First-principles data

Formula & Symmetry & System & Method & Remark & Mean work function φ (upper and lower surfaces) [eV] \\
\hline
cubic rhodium (Rh) & Fm$\bar{3}$m & free-standing (110) slab, 1.21 nm thick,, 9 atomic layers, with 9.8 F atoms/nm² adsorbed in an ordered layer on the top face & RPBE on rescaled r²SCAN geometries & this method missed its lab check on elements' work functions & 5.68 \\